Simulation summary

1. SiS2 (silicon disulfide) (#43), gap: HSE06, wavelength: 589, thickness: 500: r2SCAN with independent particles and HSE06's gap polarization-dependent absorption edge shift 0.04 eV, linear absorption coefficient at a wavelength of 589 nm 0.00 per μm, photovoltaic efficiency limit for an absorber thickness of 500 nm 0.0 %, ε∞ (IPA) 4.83, νd 23.1
2. CuIn3Sb2Te2 (P-4m2): DFT-r2SCAN (remark: without scattering by electrons) phononic thermal conductivity κph parallel to the crystallographic a axis at 300 K from the BTE at the r2SCAN level 7.39 W/(m K), lattice thermal conductivity along the b axis at 300 K (BTE, r2SCAN) 7.39 W/(m K), r2SCAN BTE lattice thermal conductivity along c at 300 K 5.59 W/(m K), isotopically pure average lattice thermal conductivity at 300 K (r2SCAN, BTE) 6.84 W/(m K), κL along the highest-κ direction at 300 K (r2SCAN, BTE) 7.39 W/(m K)